## Ca3MgHf2Zr2O12 in P42/n
r²SCAN, harmonic results
lowest Γ-point optical phonon frequency (r2SCAN, negative if imaginary): -109 cm-1
highest Γ-point phonon frequency without LO-TO splitting (r2SCAN): 792 cm-1
ω_min at cell-doubling q-points (r2SCAN, negative if imaginary): -98 cm-1
frequency of the leading phonon instability in r²SCAN (negative, 0 if no mode is unstable): -109 cm-1
r²SCAN maximum phonon frequency ω_max: 792 cm-1

## Fm-3m NaBr(110) on Aea2 Si2CN4(100)
r²SCAN+rVV10 results
ideal work of separation (W_sep): 0.508 J/m2
minimum interfacial distance: 2.32 angstrom
interface dipole: -0.870 eV

## cubic Na2S(110)/NaCl-type NaI(110) stack
r²SCAN+rVV10 with HSE06 band edges results
valence-band offset (Na2S minus NaI): 0.614 eV
conduction-band offset (Na2S minus NaI): -0.269 eV

## cubic CsCl(110)/rhombohedral InGaZnO4(11-20) stack
r²SCAN+rVV10 with HSE06 band edges results
valence-band offset (CsCl minus InGaZnO4): -0.804 eV
conduction-band offset (CsCl minus InGaZnO4): 2.80 eV